DFT results

amorphous InGaZnO₄, O atom (neighbours Ga at 1.83 Å (which has 4 O), Ga at 1.90 Å (3 O), Zn at 1.93 Å (4 O); 3.5 Å from the defect) at an O vacancy holding one H (charge -1; as H on metal; the missing O was bonded to 2 Ga and 1 Zn; nearest metals Zn at 1.6 Å, Ga at 1.8 Å, Ga at 1.9 Å, Zn at 3.2 Å and In at 3.3 Å) by LAK on r2SCAN geometries (remark: such values missed their lab check; a learned potential made the glass; it may ionize in a larger cell; metals trap two of the electrons, and in HSE06 such forms are almost never as stable as charge +1) -> quadrupole coupling C_Q of ¹⁷O 3.87 MHz, field-gradient asymmetry η 0.25